DFT results

## BN (F-43m, no. 216), W_{i} migration, path: the lowest for long-range travel, charge +2
DFT (r2SCAN) results
remark: not checked against measurements
activation energy for migration: 2.02 eV

## cubic In2O3, N_{i} migration, path: the lowest for long-range travel, charge +3
DFT (r2SCAN) results
remark: not checked against measurements
activation energy for migration: 0.90 eV

## Ti_ad on Si/Ti-terminated Ti5Si3(10-11) (Mn5Si3 prototype), most stable bulk-truncated termination
RPBE results
remark: the same calculation in r2SCAN missed its lab check on pure metals' adatoms; uses lower magnetic states in which it wasn't relaxed; the path runs obliquely to this direction
migration energy barrier in the [010] direction: 1.22 eV
total activation energy of diffusion (E_form + E_mig) in the [010] direction, stoichiometric crystal at 300 °C: 1.49 eV
migration barrier across [010]: 1.22 eV
Arrhenius activation energy for diffusion (formation + migration) at right angles to [010], stoichiometric material at 300 °C: 1.49 eV

## TiAlN2 (I41/amd, no. 141), vacancy-mediated ruthenium diffusion, ordered compound, not a random alloy, X_N–V_N pair (X = migrating atom)
RPBE on r2SCAN geometries results
remark: not checked against measurements; a lower path may be missing; activation energies built on it missed their lab check
migration barrier in all three dimensions: 3.32 eV
highest transition-state energy among the impurity hops, referenced to the ground-state impurity–vacancy complex: 3.32 eV

## Cu2Al3 (P-3m1, no. 164), complex of one Cu atom on an Al site and one Al vacancy
DFT (r2SCAN) results
remark: this method missed its lab check on diffusion in compounds; its lowest form is Cu vacancy plus 2 × Cu on Al's site; a lower path may exist
activation energy for migration within the ab plane: 1.13 eV
activation energy for diffusion in the basal plane (formation + migration), stoichiometric crystal at 300 °C: 1.63 eV
migration energy in the basal plane, referenced to the lowest-energy metastable state on the migration path: 0.76 eV
Esp − E_unrec (⊥ c), saddle point minus unreconstructed defect: 0.89 eV
Em along c: 1.13 eV
activation energy for diffusion along c (formation + migration), stoichiometric crystal at 300 °C: 1.63 eV

## TaN (P-6m2, no. 187), vacancy-mediated copper diffusion, on the Ta sublattice, in a pair with one Ta vacancy
PBEsol on r2SCAN geometries results
remark: not checked against measurements; activation energies built on it missed their lab check
in-plane migration barrier, (001) plane: 3.11 eV
upper bound on the migration barrier for three-dimensional diffusion: 4.37 eV
highest transition-state energy among the impurity hops, referenced to the ground-state impurity–vacancy complex: 1.08 eV

## NbB2 (P6/mmm, no. 191), vacancy-mediated copper diffusion, on the Nb sublattice, in a pair with one Nb vacancy
DFT (r2SCAN) results
remark: not checked against measurements; the ideal crystal is unstable in this method; activation energies built on it missed their lab check
in-plane migration barrier, (001) plane: 5.13 eV
upper bound on the migration barrier for three-dimensional diffusion: 8.10 eV
highest transition-state energy among the impurity hops, referenced to the ground-state impurity–vacancy complex: 5.13 eV

## α-Ti, V_{Ti}-mediated Mg_{Ti} diffusion, path: the lowest for long-range travel within one plane
DFT (PBEsol) results
activation energy for migration: 0.56 eV